Formula; Symmetry; Method; Result
InGa3N4 (120); Pmn21, #31; r2SCAN; surface energy per unit area 1.78 J/m²
SnSbSe; P3m1, #156; HSE06; calculated lowest direct bandgap 0.42 eV